Computed values

At the DFT-HSE06 level, a N atom occupying an O lattice site complexed with a F atom occupying an O lattice site in anatase titanium dioxide (charge +1, spin 1/2, about Cs symmetry, nucleus: F with 3 Ti at 2.05 to 2.26 Å, part of the defect, 2.54 Å from the atom with the most spin) (remark: this charge is never the stable one; in a test radical the isotropic part was over 25% off the all-electron value) shows a ¹⁹F principal hyperfine coupling constant (smallest in magnitude) of -1.07 MHz, a ¹⁹F hyperfine A-tensor eigenvalue with the second-largest absolute value of -8.59 MHz, a largest-magnitude ¹⁹F HFC tensor principal component of -18.0 MHz and a core-polarization contribution to the isotropic ¹⁹F hyperfine constant of -2.87 MHz. At the DFT-HSE06 level, a F atom occupying an O lattice site complexed with a Cl atom occupying an O lattice site in monoclinic zirconia in P2_1/c (charge -1, spin 1/2, on the O site with 3 Zr at a mean 2.09 Å and the O site with 3 Zr at a mean 2.09 Å, about C1 symmetry, nucleus: F with 3 Zr at 2.16 to 2.35 Å, part of the defect, 4.63 Å from the atom with the most spin) (remark: this charge is never the stable one; in a test radical the isotropic part was over 25% off the all-electron value) shows a ¹⁹F principal hyperfine coupling constant (smallest in magnitude) of 2.08 MHz, a ¹⁹F hyperfine A-tensor eigenvalue with the second-largest absolute value of 2.24 MHz, a largest-magnitude ¹⁹F HFC tensor principal component of 6.56 MHz and a core-polarization contribution to the isotropic ¹⁹F hyperfine constant of -0.69 MHz. According to DFT-HSE06, a F atom occupying an O lattice site complexed with a C atom occupying an O lattice site in corundum (alumina) (charge 0, spin 1/2, about C1 symmetry, nucleus: F with 2 Al at 1.84 to 1.90 Å, part of the defect, 2.71 Å from the atom with the most spin) (remark: in a test radical the isotropic part was over 25% off the all-electron value) has a ¹⁹F principal hyperfine coupling constant (smallest in magnitude) of 2.57 MHz, a ¹⁹F hyperfine A-tensor eigenvalue with the second-largest absolute value of -10.9 MHz, a largest-magnitude ¹⁹F HFC tensor principal component of -12.1 MHz and a core-polarization contribution to the isotropic ¹⁹F hyperfine constant of -0.67 MHz.